First-principles data

DFT-r2SCAN gives Ga<sub>2</sub>AgCu (R3m) a principal component of the electric field gradient at the copper site of -0.76 ×10²¹ V/m², a η<sub>Q</sub>(Cu) of 0.00, a modulus of the copper nuclear quadrupole coupling e²Qq/h of 4.03 MHz, a highest ν<sub>NQR</sub>(Cu) of 2.01 MHz, a principal component of the electric field gradient at the silver site of 1.49 ×10²¹ V/m² and a η<sub>Q</sub>(Ag) of 0.00.